Computed values

Ge<sub>3</sub>SO<sub>6</sub> [Cmcm] / DFT-LDA / calculated min. direct gap 2.698 eV